Calculated properties

gaseous SbH2(NEt2), name: (diethylamido)dihydridoantimony by ωB97M-V//ωB97X-D3(BJ) → proportion of N 2p character in the vertically ionised molecular orbital 69 %, proportion of H 1s character in the vertically ionised molecular orbital 15 %, proportion of C 2p character in the vertically ionised molecular orbital 8 %, r.m.s. radius of the orbital that loses an electron on vertical ionisation 1.6 Å